Calculated properties

Co2O (Pnnm) (using the Co2N cell parameters) was studied in r2SCAN+SOC, where its magnetic moment equals 1.35 μB per atom.
MgCoPt2B (P4/mmm) was studied in HSE06 hybrid DFT (remark: doubtful: the cell is unstable against strain in DFT), where its elastic constant C11 equals 393.8 GPa, its elastic constant C12 equals 111.5 GPa, its elastic constant C13 equals 103.0 GPa, its elastic constant C33 equals 323.9 GPa and its elastic constant C44 equals 74.38 GPa.